First-principles data

DFT (r2SCAN) gives orthorhombic TiPt6Cu5 (space group #65) a density of states at the Fermi energy including spin-orbit interaction of 0.40 per eV per atom and a cohesive energy with SOC of 4.99 eV/atom. DFT (r2SCAN) predicts that tetragonal MnCu5Au2 (space group #139) has a density of states at the Fermi energy including spin-orbit interaction of 0.31 per eV per atom.